First-principles data

Q: What does r²SCAN+D3(BJ) give for germanium disulfide [No. 137]?
A: The formation energy is -0.46 eV/atom.
In the lab, GeS2 (phase not stated) shows a formation enthalpy of -125.4 kJ/mol (298 K).

Q: What does GGA-PBEsol give for AlInScN3 [No. 11] (remark: doubtful: it includes the strain energy of another functional's geometry)?
A: The formation energy is -1.19 eV/atom.

Task: estimate the GGA-PBEsol result for Ti2AgNaRb2O6 [No. 5].
Answer: formation energy -2.27 eV/atom

Q: What does MACE-MPA-0 (machine-learned potential) give for InAlN2 [I-42d]?
A: The formation energy is -0.69 eV/atom.